crystal  space group  experiment  method  calculated energy gap [eV]
alpha-bismuth telluride  -  band gap = 0.15 eV (0 K)  HSE06  0.86
RbNaTi2O5  Cm  -  HSE06  5.13
TaCo7P2  I4/mmm, tetragonal  -  r2SCAN  0.00
AgPdF3  Pm-3m, cubic  -  HSE06  2.06
vanadyl phosphate (VO(PO4))  C2/m, monoclinic  -  r²SCAN+rVV10  1.91
TlBiHf2O6  Pmc2_1, orthorhombic  -  r2SCAN  3.10
CsSrBi  P4/nmm  -  HSE06  1.32
Li5AsTe  P6_3/mmc, hexagonal  -  HSE06  2.38
cesium hydride (CsH)  I4/mcm, tetragonal  CsH (Fm-3m): band gap = 4.4 eV (at zero pressure)  HSE06  3.08
Hg2CdO2(SeO4)  P-1, triclinic  -  HSE06  2.68
calcium peroxide (CaO2)  Pa-3, cubic  -  an optimally tuned hybrid  7.91
Ag2BaS2  P-3m1, trigonal  -  HSE06  2.00
Li2MgPd3In2  R3m, rhombohedral  -  r²SCAN+rVV10  0.00
Ba2YbBiO6  R-3, rhombohedral  -  r2SCAN  0.80
Cs3Y2Br9  P-3m1, trigonal  -  HSE06  4.82
ordered Sr0.75Ca0.25F2  Pm-3m, cubic  -  PBE  6.75